[ωB97M-V with measured sublimation enthalpies and rev-vdW-DF2's formation energy of the solid] reaction RhCp(CO)2(g) + 17/14 Al(CH3)3(g) + 1/2 H2(g) → RhAl(s) + 3/14 Al(CH3)2Cp(g) + CpH(g) + 2 CO(g) + 15/7 CH4(g) (remark: this method missed its lab check): enthalpy of reaction at 298 K = -2.54 eV
[ωB97M(2) with measured sublimation enthalpies and rev-vdW-DF2's formation energy of the solid] net ALD reaction MoF₅(g) + 13/2 SiH₂I₂(g) → MoSi₂(s) + 13/2 H₂(g) + 13/4 SiI₄(g) + 5/4 SiF₄(g) (remark: the same calculation in ωB97M-V missed its lab check): enthalpy of reaction at 298 K = -8.83 eV
[ωB97M-V with measured sublimation enthalpies] reaction Rh(C2H4)2(acac)(g) + 47/2 H2O2(g) → Rh(s) + 9 CO2(g) + 31 H2O(g), acac: acetylacetonate (remark: this method missed its lab check): enthalpy of reaction at 298 K = -77.86 eV
[CCSD(T) with measured sublimation enthalpies] reaction Mo(C6H6)(CO)3(g) + 3/2 O2(g) → Mo(s) + C6H6(g) + 3 CO2(g): enthalpy of reaction at 298 K = -7.97 eV
[ωB97M-V with measured sublimation enthalpies and rev-vdW-DF2's formation energy of the solid] the reaction WBr5(g) + 9 SiH3Cl(g) → WSi2(s) + 5/2 SiBr2(g) + 9/2 SiCl2(g) + 27/2 H2(g) (remark: this method missed its lab check): enthalpy of reaction at 298 K = 4.53 eV
[ωB97M-V with measured sublimation enthalpies] reaction Ir(Me-amd)(CO)2(g) + 1/4 O2(g) → Ir(s) + CH3NC(CH3)NCH2(g) + 2 CO(g) + 1/2 H2O(g), Me-amd: N,N'-dimethylacetamidinate (remark: this method missed its lab check): enthalpy of reaction at 298 K = 0.46 eV
[ωB97M-V with measured sublimation enthalpies and rev-vdW-DF2's formation energy of the solid] reaction Ni(iPr-dad)2(g) + 3 AlH3(N(CH3)3)(g) → NiAl3(s) + 4 CH3CH(CH3)NCH2(g) + 3 N(CH3)3(g) + 5/2 H2(g), iPr-dad: 1,4-diisopropyl-1,4-diazabutadiene (remark: this method missed its lab check): enthalpy of reaction at 298 K = -0.90 eV
[CCSD(T) with measured sublimation enthalpies] reaction Ru(Me-amd)2(CO)2(g) + 2 Al(CH3)3(g) → Ru(s) + 2 Al(Me-amd)(CH3)2(g) + C2H6(g) + 2 CO(g), Me-amd: N,N'-dimethylacetamidinate: enthalpy of reaction at 298 K = -2.57 eV
[ωB97M-V with measured sublimation enthalpies and rev-vdW-DF2's formation energy of the solid] reaction Ni(CH2CHCH2)Cp(g) + 2 SiH3N(CH3)2(g) → NiSi2(s) + CpH(g) + CH3CHCH2(g) + 2 HN(CH3)2(g) + H2(g) (remark: this method missed its lab check): enthalpy of reaction at 298 K = -2.24 eV
[ωB97M(2) with measured sublimation enthalpies and rev-vdW-DF2's formation energy of the solid] reaction Ti(N(CH3)2)2Cl2(g) + 1/2 [AlCl3]2(g) + 3/2 H2(g) → TiAl(s) + 2 CH3NCH2(g) + 5 HCl(g) (remark: the same calculation in ωB97M-V missed its lab check): enthalpy of reaction at 298 K = 8.44 eV
[ωB97M(2) with measured sublimation enthalpies and rev-vdW-DF2's formation energy of the solid] the reaction Co(Me-amd)2(g) + Al(N(CH3)2)3(g) → CoAl(s) + 3 CH3NCH2(g) + 2 CH3CN(g) + C2H4(g) + 2 HCN(g) + 9/2 H2(g), Me-amd: N,N'-dimethylacetamidinate (remark: the same calculation in ωB97M-V missed its lab check): enthalpy of reaction at 298 K = 6.57 eV
[ωB97M-V with measured sublimation enthalpies and rev-vdW-DF2's formation energy of the solid] reaction Ru(C6H6)(chd)(g) + 2 SiHCl3(g) → RuSi(s) + 2 C6H6(g) + SiCl4(g) + H2(g) + 2 HCl(g), chd: 1,3-cyclohexadiene (remark: this method missed its lab check): enthalpy of reaction at 298 K = -1.11 eV
[ωB97M(2) with measured sublimation enthalpies and rev-vdW-DF2's formation energy of the solid] the reaction NbF5(g) + 13/2 Si2H6(g) → NbSi2(s) + 5/4 SiF4(g) + 39/4 SiH4(g) (remark: the same calculation in ωB97M-V missed its lab check): enthalpy of reaction at 298 K = -6.00 eV
[ωB97M-V with measured sublimation enthalpies and rev-vdW-DF2's formation energy of the solid] the reaction 3/2 [RhCl(CO)2]2(g) + 11/6 Si3H8(g) → Rh3Si4(s) + 3/2 SiCl2(g) + 6 CO(g) + 22/3 H2(g) (remark: this method missed its lab check): enthalpy of reaction at 298 K = -4.70 eV
[ωB97M-V with measured sublimation enthalpies and rev-vdW-DF2's formation energy of the solid] the reaction 7 AlH3(N(CH3)3)(g) + TiI4(g) → Al3Ti(s) + 4 AlH2I(g) + 7 N(CH3)3(g) + 13/2 H2(g) (remark: this method missed its lab check): enthalpy of reaction at 298 K = 1.97 eV
[ωB97M(2) with measured sublimation enthalpies and rev-vdW-DF2's formation energy of the solid] the reaction Cu(acac)2(g) + 7/2 [AlH(CH3)2]2(g) → CuAl(s) + Al(acac)(CH3)2(g) + AlH2(acac)(g) + 4 Al(CH3)3(g) + 5/2 H2(g), acac: acetylacetonate (remark: the same calculation in ωB97M-V missed its lab check): enthalpy of reaction at 298 K = -2.57 eV
[ωB97M(2) with measured sublimation enthalpies and rev-vdW-DF2's formation energy of the solid] reaction 3 Al(CH3)3(g) + 1/2 [ScCl3]2(g) → Al3Sc(s) + 3 C2H6(g) + 3 CH3Cl(g) (remark: the same calculation in ωB97M-V missed its lab check): enthalpy of reaction at 298 K = 2.87 eV
[ωB97M(2) with measured sublimation enthalpies and rev-vdW-DF2's formation energy of the solid] the reaction Co(acac)3(g) + 2 SiH2I2(g) → CoSi2(s) + 2 CH3CCH(g) + 3 CH2CO(g) + 3 CO(g) + 7/2 H2(g) + 4 HI(g), acac: acetylacetonate (remark: the same calculation in ωB97M-V missed its lab check): enthalpy of reaction at 298 K = 12.51 eV
[ωB97M(2) with measured sublimation enthalpies and rev-vdW-DF2's formation energy of the solid] reaction Ir(CH2CHCH2)3(g) + AlCl3(g) + 3 H2(g) → IrAl(s) + 9/2 C2H4(g) + 3 HCl(g) (remark: the same calculation in ωB97M-V missed its lab check): enthalpy of reaction at 298 K = 1.97 eV
[ωB97M(2) with measured sublimation enthalpies and rev-vdW-DF2's formation energy of the solid] reaction Ti(CH3CH(CH3)O)4(g) + 3 SiH3Cl(g) → TiSi2(s) + SiHCl3(g) + 4 CH3C(CH3)O(g) + 6 H2(g) (remark: the same calculation in ωB97M-V missed its lab check): enthalpy of reaction at 298 K = 4.22 eV
[ωB97M(2) with measured sublimation enthalpies and rev-vdW-DF2's formation energy of the solid] reaction 2 Ni(CH2CHCH2)Cp(g) + SiH4(g) → Ni2Si(s) + 2 CpH(g) + 2 CH3CHCH2(g) (remark: the same calculation in ωB97M-V missed its lab check): enthalpy of reaction at 298 K = -0.95 eV
[ωB97M(2) with measured sublimation enthalpies and rev-vdW-DF2's formation energy of the solid] reaction 2 RuH2(PF3)4(g) + Si3H8(g) → Ru2Si3(s) + 8 PF3(g) + 6 H2(g) (remark: the same calculation in ωB97M-V missed its lab check): enthalpy of reaction at 298 K = 1.23 eV
[ωB97M(2) with measured sublimation enthalpies and rev-vdW-DF2's formation energy of the solid] reaction TaCl5(g) + 9 SiH2I2(g) → TaSi2(s) + 9/2 SiI4(g) + 5/2 SiCl2(g) + 9 H2(g) (remark: the same calculation in ωB97M-V missed its lab check): enthalpy of reaction at 298 K = 1.88 eV
[CCSD(T) with measured sublimation enthalpies and rev-vdW-DF2's formation energy of the solid] reaction 3 Ni(acac)2(g) + AlCl3(g) + 9/2 H2(g) → Ni3Al(s) + 6 CH3CCC(CH3)O(g) + 3 HCl(g) + 6 H2O(g), acac: acetylacetonate: enthalpy of reaction at 298 K = 11.61 eV